{"formula": "reaction Al(MeCp)* → Al* + (MeCp)* on Al-terminated D023-ZrAl3(110)", "xc": "RPBE//rev-vdW-DF2", "remark": "this method puts whole depositions too far uphill", "reaction energy for separately adsorbed reactants and products [eV]": 0.08}
{"formula": "CH₃OH(ads) → CH₂OH(ads) + H(ads) on Me-amd-precovered (2.5 nm⁻²) Rh(111)", "case": "1.57 nm² cell, Me-amd: N,N'-dimethylacetamidinate", "xc": "RPBE//rev-vdW-DF2", "remark": "not checked against measurements", "reaction energy for separately adsorbed reactants and products [eV]": 0.50}
{"formula": "Al(CH₃CH(CH₂)CH₃)3* + RuF₅* → Al(CH₃CH(CH₂)CH₃)3F* + RuF₄* on the Al/Ru-terminated RuAl(110) surface", "xc": "r2SCAN+rVV10//rev-vdW-DF2", "remark": "this method puts whole depositions too far uphill; the energy of spin polarization is rev-vdW-DF2's; the slab's lower magnetic state isn't used", "reaction energy for separately adsorbed reactants and products [eV]": -0.67}
{"formula": "the reaction CHNH* → CH* + NH* on Al-terminated Ni2Al3(10-11)", "xc": "rev-vdW-DF2", "remark": "not checked against measurements", "reaction energy for separately adsorbed reactants and products [eV]": -1.30}
{"formula": "fluorine transfer from adsorbed Al(CH₃CH(CH₂)CH₃)F to the Al-terminated NiAl(100) surface leaving adsorbed Al(CH₃CH(CH₂)CH₃)", "xc": "rev-vdW-DF2", "remark": "this method puts whole depositions too far uphill", "reaction energy for separately adsorbed reactants and products [eV]": -0.38}
{"formula": "SiH₃N(CH₃)₂_ad → SiH₂N(CH₃)₂_ad + H_ad on the (010) facet of ScSi terminated by both Sc and Si (axis lengths c < a < b)", "xc": "rev-vdW-DF2", "remark": "not checked against measurements", "reaction energy for separately adsorbed reactants and products [eV]": -0.15}
{"formula": "dissociation of adsorbed Al(N(CH₃)₂)2Cl into adsorbed Al(N(CH₃)₂)2 and adsorbed Cl on Al/Cu-terminated η2-CuAl(001), indexed with b < c < a", "xc": "optB88-vdW//rev-vdW-DF2", "remark": "this method puts whole depositions too far uphill", "reaction energy for separately adsorbed reactants and products [eV]": 0.23}
{"formula": "α-cristobalite SiO₂(101) at a hydroxyl coverage of 4.9 nm⁻² (one OH per silanol Si)", "case": "reaction O-AlMeCl* + H2O → O-AlMe(OH)* + HCl (co-reactant's ligand exchange; following O-H* + AlMe2Cl → O-AlMeCl* + CH4; the grafted Al is bonded to one O and one OH of the surface), slab area 1.63 nm² per cell", "xc": "HSE06-D3(BJ)//r2SCAN+rVV10 with a ωB97M-V cluster correction", "remark": "not checked against measurements", "reaction energy from separated reactants to separated products [eV]": 0.16, "energy of reaction with all products still adsorbed, relative to the isolated reactants [eV]": -0.13, "ΔE for desorption of the volatile product [eV]": 0.29}
{"formula": "reaction HI* → H* + I* on Mo(110) precovered with 1.1 PhMe per nm²", "case": "cell cross-section 1.75 nm^2", "xc": "optB88-vdW//rev-vdW-DF2", "remark": "not checked against measurements", "reaction energy for separately adsorbed reactants and products [eV]": -2.55}
{"formula": "SiH₃Cl(ads) → SiH₂Cl(ads) + H(ads) on MoSi₂(112) (tetragonal, Si termination, F precoverage 16.9 nm⁻²)", "case": "cell cross-section 1.24 nm^2", "xc": "rev-vdW-DF2", "remark": "not checked against measurements; the surface itself rearranges; the layer rearranges into a higher form than its reference, and a lower one may exist; the layer has a lower arrangement that the search missed; may include a further rebuilding of the surface", "reaction energy for separately adsorbed reactants and products [eV]": 1.03}
{"formula": "reaction Ir(acac)(CO)2* → Ir(CH3C(O)CHC(CH2)O)(CO)2* + H* on Ir(100)", "case": "acac: acetylacetonate", "xc": "rev-vdW-DF2", "remark": "this method puts whole depositions too far uphill", "reaction energy for separately adsorbed reactants and products [eV]": -0.82}
{"formula": "MgSiO₃ glass", "case": "reaction Mg-O + NH3 → Mg-NH2 + H-O of one molecule with one Mg-O bond, min. found across such bonds", "xc": "r2SCAN on r2SCAN+rVV10 geometries", "remark": "the same calculation in r2SCAN+rVV10 missed its lab check on reaction energies; a learned potential made the glass; the search is unsure in glasses with a metal; the attacked bond doesn't fully break", "net reaction energy E_rxn (reference: molecule in vacuum and empty glass matrix, negative values favorable) [eV]": -0.27}
{"formula": "bare W(110) surface", "case": "reaction Ta(NMe2)5 → Ta(NMe2)4* + NMe2* (dissociative adsorption), periodic surface cell, 1.13 nm²", "xc": "rev-vdW-DF2//r2SCAN+rVV10", "remark": "not checked against measurements", "energy change from the separated reactants to the product, at the best site located [eV]": -4.03}
{"formula": "SiH₃Cl(ads) → SiH₂Cl(ads) + H(ads) on Mo₃Si(110) (Si termination, F precoverage 17.7 nm⁻²)", "case": "cell cross-section 1.35 nm^2", "xc": "rev-vdW-DF2", "remark": "not checked against measurements; the surface itself rearranges", "reaction energy for separately adsorbed reactants and products [eV]": 1.72}
{"formula": "the reaction SiH2SiH2* → 2 SiH2* on Co/Si-terminated CoSi2(110)", "xc": "rev-vdW-DF2", "remark": "not checked against measurements", "reaction energy for separately adsorbed reactants and products [eV]": 0.42}
{"formula": "otherwise uncovered (110) surface of InAs", "case": "reaction AsH2* + H* → AsH* + H2(g) (elimination from an adsorbed fragment; the group's H leaves with the other site's H, and its As atom bonds to that site) at two bonded surface atoms (In-AsH2 and As-H), periodic surface cell, 1.57 nm²", "xc": "rev-vdW-DF2//r2SCAN+rVV10", "remark": "not checked against measurements; the surface rearranged as it relaxed", "reaction energy including product desorption [eV]": 0.45, "ΔE_rxn (adsorbed products, before desorption) [eV]": 0.40, "energy cost of desorbing the gaseous product from the surface [eV]": 0.06}
{"formula": "AlN(101̄0) slab, otherwise clean", "case": "reaction Cl* + H* → HCl(g) (recombinative desorption) at two top atoms that face each other across a trough (Al-Cl and N-H), slab area 1.23 nm² per cell", "xc": "rev-vdW-DF2//r2SCAN+rVV10", "remark": "not checked against measurements", "ΔE_rxn (to separated products) [eV]": 3.08}
{"formula": "CH₃Cl* → CH₃* + Cl*, Al/Cu-terminated θ-CuAl₂(101)", "xc": "r2SCAN+rVV10//rev-vdW-DF2", "remark": "not checked against measurements", "reaction energy for separately adsorbed reactants and products [eV]": -2.20}
{"formula": "bare monoclinic WO3(001)", "case": "etch step *OH + *OH → *O + H2O(g) (H2O forming from OH and a neighbouring OH; once the site has reacted with 2 HF), 1.08 nm² cell", "xc": "HSE06-D3(BJ)//r2SCAN+rVV10", "remark": "not checked against measurements; the initial surface may have a lower form", "net reaction energy after product desorption [eV]": 1.64, "surface reaction energy before product desorption [eV]": -0.38}
{"formula": "GaAs(110) with one OH on each top Ga and one H on each top As", "case": "etch step *Ga + *OH + HCl(g) → *Ga-Cl + H2O(g) (HCl turning OH into H2O), 1.35 nm^2 surface supercell", "xc": "HSE06-D3(BJ)//r2SCAN+rVV10", "remark": "not checked against measurements; the surface is metastable, as it has a lower form", "reaction energy from the separated reactants to the separated products [eV]": -0.91, "energy of the adsorbed products relative to the separated reactants, before desorption [eV]": -1.43, "desorption energy of the gaseous reaction product [eV]": 0.51}
{"formula": "hydroxylated m-HfO₂(1̄11) slab carrying 2.3 terminal OH and 2.3 bridging OH groups per square nanometre", "case": "reaction O-H* + ZrBr4 → O-ZrBr3* + HBr (first ligand exchange), slab area 1.31 nm² per cell", "xc": "rev-vdW-DF2//r2SCAN+rVV10", "remark": "not checked against measurements; other bonds change too", "reaction energy from separated reactants to separated products [eV]": -1.03, "energy of reaction with all products still adsorbed, relative to the isolated reactants [eV]": -1.62, "ΔE for desorption of the volatile product [eV]": 0.59}
{"formula": "amorphous Ta₂O₅ with an areal OH density of 4.7 groups/nm²", "case": "reaction O-H* + O-AlMe2* → (O)2AlMe* + CH4 (later ligand exchange; following O-H* + AlMe3 → O-AlMe2* + CH4; the grafted Al is bonded to one O and one OH of the surface), periodic surface cell, 1.27 nm²", "xc": "ωB97M-V//r2SCAN+rVV10", "remark": "not checked against measurements; one patch of a glass that a learned potential made", "reaction energy including product desorption [eV]": -0.02, "reaction energy to the separated products at the best site found [eV]": -0.77, "ΔE_rxn (adsorbed products, before desorption) [eV]": -0.28, "energy cost of desorbing the gaseous product from the surface [eV]": 0.25}
{"formula": "dissociation of adsorbed N₂H₄ into NH₂NH* and H* on Ru(101̄5) bearing 2.2 trimethylenemethane per nm²", "case": "1.35 nm² cell, tmm: trimethylenemethane", "xc": "optB88-vdW//rev-vdW-DF2", "remark": "not checked against measurements; the layer rearranges into a lower form than its reference; the layer has a lower arrangement that the search missed; the search may have missed a lower arrangement of the layer", "reaction energy for separately adsorbed reactants and products [eV]": -0.45}
{"formula": "reaction Ru(PF3)2* → Ru(PF3)* + PF3* on Ru/Si-terminated CsCl-type RuSi(110) precovered with 6.2 P per nm²", "case": "cell cross-section 0.97 nm^2", "xc": "optB88-vdW//rev-vdW-DF2", "remark": "this method puts whole depositions too far uphill; the surface itself rearranges; the layer rearranges into a higher form than its reference, and a lower one may exist", "reaction energy for separately adsorbed reactants and products [eV]": 0.26}
{"formula": "reaction Hf(N(CH3)2)2Cp(NH)* → Hf(N(CH3)2)2CpN* + H* on Hf/N-terminated HfN(100)", "xc": "optB88-vdW//rev-vdW-DF2", "remark": "this method puts whole depositions too far uphill", "reaction energy for separately adsorbed reactants and products [eV]": 0.28}
{"formula": "GeSe glass", "case": "reaction Ge-Se + CH3OH → Ge-OCH3 + H-Se of one molecule with one Ge-Se bond, averaged over 3 representative bonds", "xc": "r2SCAN on r2SCAN+rVV10 geometries", "remark": "the same calculation in r2SCAN+rVV10 missed its lab check on reaction energies; a learned potential made the glass; many such bonds gave no path; at some sites the search may have missed a lower form; at some sites it includes a lasting rearrangement of the glass", "net reaction energy E_rxn (reference: molecule in vacuum and empty glass matrix, negative values favorable) [eV]": 2.00}
{"formula": "β-Si₃N₄(0001) surface with 6.0 NH₂ and 6.0 NH groups per nm²", "case": "etch step (*N)HfF3 + HCl(g) → *NH + HfClF3(g) (HCl breaking the last Hf-N back bond; once the site has reacted with 2 HF; Hf in place of the reacting Si atom; the site also has a dative bond to *NH2), 1.50 nm^2 surface supercell", "xc": "rev-vdW-DF2//r2SCAN+rVV10", "remark": "not checked against measurements", "reaction energy from the separated reactants to the separated products [eV]": 0.46, "energy of the adsorbed products relative to the separated reactants, before desorption [eV]": -1.38, "desorption energy of the gaseous reaction product [eV]": 1.84}
{"formula": "dissociation of adsorbed Si₃H₈ into adsorbed SiH₃SiHSiH₃ and H on CH₂CHCH₂-precovered Ni/Si-terminated NiSi(111) (1.7 CH₂CHCH₂/nm²)", "case": "cell cross-section 1.16 nm^2", "xc": "optB88-vdW//rev-vdW-DF2", "remark": "not checked against measurements", "reaction energy for separately adsorbed reactants and products [eV]": -1.28}
{"formula": "Ti(CH₃)Cl₃* + AlI₂* → Ti(CH₃)Cl₂* + AlClI₂* step on the (110) surface of Al₃Ti with Al termination", "xc": "rev-vdW-DF2", "remark": "this method puts whole depositions too far uphill", "reaction energy for separately adsorbed reactants and products [eV]": 0.28}
{"formula": "Ge(110) with every top Ge atom bearing a single H", "case": "etch step (*Ge)(*GeH)2GeH + F(g) → (*Ge)(*GeH)2Ge• + HF(g) (F• taking H), 1.36 nm^2 surface supercell", "xc": "rev-vdW-DF2//r2SCAN+rVV10", "remark": "not checked against measurements", "reaction energy from the separated reactants to the separated products [eV]": -3.17, "energy of the adsorbed products relative to the separated reactants, before desorption [eV]": -3.35, "desorption energy of the gaseous reaction product [eV]": 0.19}
{"formula": "GeSe₂ glass", "case": "reaction Se-Se + H2S → Se-SH + H-Se of one molecule with one Se-Se bond, at one 2.36 Å bond picked as typical, with the attacked Se bonded to 1 Se and 1 Ge, and the leaving Se to 1 Ge and 1 Se at an angle of 98° to the bond", "xc": "rev-vdW-DF2 on r2SCAN+rVV10 geometries", "remark": "the same calculation in r2SCAN+rVV10 missed its lab check on reaction energies; a learned potential made the glass", "net reaction energy E_rxn (reference: molecule in vacuum and empty glass matrix, negative values favorable) [eV]": 0.33}
{"formula": "amorphous TiSi2O6", "case": "reaction Si-O + H2O → Si-OH + H-O of one molecule with one Si-O bond, at one 1.61 Å bond picked as typical, with the attacked Si bonded to 4 O, and the leaving O to 2 Si at an angle of 134° to the bond", "xc": "rev-vdW-DF2 on r2SCAN+rVV10 geometries", "remark": "the same calculation in r2SCAN+rVV10 missed its lab check on reaction energies; a learned potential made the glass; other bonds change too; the search is unsure in glasses with a metal; the attacked bond doesn't fully break; counted from a lower form of the glass", "net reaction energy E_rxn (reference: molecule in vacuum and empty glass matrix, negative values favorable) [eV]": 0.27}